[r2SCAN] Zr2NbSn (P4/mmm): average partial charge on zirconium by Bader partitioning = 0.90 e, average partial charge on niobium by Bader partitioning = -0.40 e, average partial charge on tin by Bader partitioning = -1.40 e
[r2SCAN] Sr₂ScPt₄Zn₃ (P-4m2): average partial charge on strontium by Bader partitioning = 1.41 e, average partial charge on scandium by Bader partitioning = 1.59 e, average partial charge on platinum by Bader partitioning = -1.27 e, average partial charge on zinc by Bader partitioning = 0.22 e
[r2SCAN] Sr₂Au₃ (Cmcm): average partial charge on strontium by Bader partitioning = 1.42 e, average partial charge on gold by Bader partitioning = -0.95 e
[r2SCAN] Mn₂Pd₃ (I4/mmm): average partial charge on manganese by Bader partitioning = 0.82 e, average partial charge on palladium by Bader partitioning = -0.55 e